DFT results

Task: estimate the DFT (r2SCAN) result for TaPd2Zn (P4/mmm).
Answer: modulus of rigidity (G) 75.7 GPa, modulus of elasticity 200 GPa, Poisson's ratio (μ) 0.32, ρ 12.7 g/cc, bulk modulus B 189 GPa and elastic anisotropy (universal index) 0.89

Q: What does DFT (r2SCAN) give for Al4Co3Ni (No. 123)?
A: The ⟨V_Bader⟩(Co) is 18.0 Å³, the ⟨V_Bader⟩(Ni) is 17.3 Å³ and the ⟨V_Bader⟩(Al) is 5.2 Å³.

Q: What does DFT (r2SCAN) give for AsGeV (No. 129)?
A: The smallest germanium–germanium separation d_min is 2.46 angstrom and the V–As nearest-neighbor distance is 2.62 angstrom.

Task: estimate the r2SCAN+rVV10 result for ClF4Ir (No. 4).
Answer: net magnetization 0.00 μ_B/atom